DFT results

ωB97X-D3(BJ) run on the gas-phase insertion RhCl3 + SiF2 → Rh(SiClF2)Cl2 finished: Hirshfeld charge on Rh in the product = 0.38 e, Hirshfeld charge on Si in the product = 0.38 e
ωB97X-D3(BJ) run on the gas-phase oxidative addition RhCl3 + PH3 → RhH(PH2)Cl3 (remark: a ground state's spin is unsure; a species has a lower, rearranged form; the bond is only partly broken in the product) finished: Hirshfeld charge on Rh in the product = 0.44 e
ωB97X-D3(BJ) run on formation of [RhH(acac)F] from [Rh(acac)] and HF by gas-phase oxidative addition, acac: acetylacetonate finished: Hirshfeld charge on Rh in the product = 0.52 e